Calculated properties

compound & space group & case & functional & result \\
\hline
rhodium platinum antimonide Rh$_4$Pt$_4$Sb & I4/mmm & Sb-121 Moessbauer spectrometry & r2SCAN meta-GGA & isomeric shift of Sb referred to InSb 3.69 mm/s; e²qQ for Sb 2.00 mm/s; EFG tensor eigenvalue V$_{zz}$ for Sb -4.56 ×10²¹ V/m²; η of the EFG at Sb 0.00 \\
intermetallic TiTaNi$_3$ & C2/m & - & r2SCAN meta-GGA & DOS at the Fermi level 0.53 per eV per atom \\
copper scandium oxide Cu$_5$Sc$_5$O$_{13}$ & P1 & - & r2SCAN meta-GGA & bulk-to-shear modulus ratio 2.40; longitudinal acoustic velocity 7.06 km/s; shear wave velocity 3.66 km/s; mean sound velocity v$_m$ 4.09 km/s; Debye temperature (Θ$_D$) 539 K; glass limit of κ$_{lat}$ 1.6 W/(m K) \\
strontium copper selenide SrCu$_3$Se$_3$ & P6$_3$/m & - & HSE06 hybrid DFT & theoretical VBM–CBM gap 0.00 eV \\